{"formula": "Na2SrSnBr6", "sg": "R3, No. 146", "xc": "r²SCAN+rVV10+SOC", "ΔH_f [eV per atom]": -1.84}
{"formula": "V2Pt3Zn", "sg": "P4/mmm, No. 123", "case": "uniaxial [001] strain of +0.75%", "xc": "r²SCAN+SOC", "density of states within about 0.2 eV of the Fermi energy [states/eV per atom]": 0.567, "strain energy E_s [meV/atom]": 0.640, "tension-positive uniaxial stress [GPa]": 1.901}
{"formula": "Au3NbSeTe3", "sg": "R3m", "xc": "PET-OMAD-S (machine-learned potential)", "volume per atom [Å³ per atom]": 29.5}
{"formula": "MnP-type PdSi", "case": "biaxially strained by -1.2% in the (100) plane", "xc": "DFT (r2SCAN)", "first-shell Si bond distance (max.) [angstrom]": 2.755, "(100) out-of-plane strain [%]": 1.203}
{"formula": "SnWO5", "sg": "Amm2, No. 38", "xc": "rMS-RPBEl", "ΔH_f [eV per atom]": -1.56}
{"formula": "gamma-MoC", "sg": "P-6m2", "case": "+2% biaxial strain in the (10-10) plane", "xc": "MS2", "volume per atom [Å³ per atom]": 10.6}
{"formula": "Li2Tl2STe3", "sg": "C2, No. 5", "case": "under biaxial strain of +1% in the (001) plane, other dimensions fixed", "xc": "MACE-MPA-0 (machine-learned potential)", "strain energy E_s [meV/atom]": 1.131, "average in-plane normal stress (+ tensile, − compressive) [GPa]": 0.561}
{"formula": "KRhTeSe", "sg": "R3m, No. 160", "xc": "DFT-PBEsol", "volume per atom [Å³ per atom]": 24.9}